Calculated properties

## orthorhombic BiFe(SeO₃)₃ (No. 19)
r2SCAN+U results
modulus of rigidity: 23.6 GPa
elastic modulus: 60.2 GPa
Poisson's ratio ν: 0.28
density ρ: 5.02 g/cc
hydrostatic bulk modulus: 44.1 GPa
universal elastic anisotropy index: 1.4

## La8RhAg2 (C2/m)
r2SCAN meta-GGA results
elastic tensor component C11: 53.9 GPa
elastic tensor component C12: 33.9 GPa
elastic tensor component C13: 26.1 GPa
elastic tensor component C22: 50.7 GPa
elastic tensor component C23: 32.9 GPa
elastic tensor component C33: 43.0 GPa

## orthorhombic ordered In₀.₇₅Al₀.₂₅Te (No. 31)
r2SCAN+rVV10 results
g(E_F): 0.25 per eV per atom

## tetragonal barium gold fluoride BaAu₂F₈ (No. 82)
r2SCAN shifted to the HSE06 gap results
ordinary-ray index of refraction at a wavelength of 589 nm: 1.71
c-axis refractive index at 589 nm: 1.58

## monoclinic calcium aluminum antimonide Ca₃Al₂Sb₄ (No. 15)
HSE06 hybrid DFT results
theoretical energy gap: 0.91 eV

## Au3In (P63/mmc)
r2SCAN meta-GGA results
interband ε_2 at 3 eV: 9.3
interband ε_2 at 5 eV: 4.3

## trigonal YSiBO₅ (No. 152)
r2SCAN meta-GGA results
principal component of the electric field gradient at the yttrium site: -15.9 ×10²¹ V/m²
electric field gradient asymmetry η at the yttrium nucleus: 0.35
principal component of the electric field gradient at the silicon site: -4.00 ×10²¹ V/m²
electric field gradient asymmetry η at the silicon nucleus: 0.90
principal component of the electric field gradient at the boron site: 0.69 ×10²¹ V/m²
electric field gradient asymmetry η at the boron nucleus: 0.64

## monoclinic magnesium plutonium chloride MgPu₂Cl₆ (No. 12)
r2SCAN+rVV10 results
hole effective mass along b: 3.9 m₀

## tetragonal barium platinum indium arsenide Ba₂Pt₄InAs₃ (No. 115)
r2SCAN meta-GGA results
volume-normalized absorption cross section of a small nanosphere in water (400–700 nm): 23 μm²/μm³
volume-normalized absorption cross section of a small nanosphere in water (700–1350 nm): 7.4 μm²/μm³

## monoclinic palladium silver selenide Pd₄AgSe (No. 11)
r2SCAN meta-GGA results
average atomic basin volume of palladium from Bader analysis: 16.4 Å³
average atomic basin volume of silver from Bader analysis: 16.4 Å³
average atomic basin volume of selenium from Bader analysis: 18.1 Å³

## orthorhombic yttrium scandium antimonide Y₃ScSb₄ (No. 65)
r2SCAN+rVV10 results
volume per atom: 28.5 Å³ per atom

## tetragonal Ba₂RhPt₃Bi₄ intermetallic (No. 115)
r2SCAN+rVV10 results
bulk resistivity times mean free path along the axis where the product is largest: 67.7 ×10⁻¹⁶ Ω m²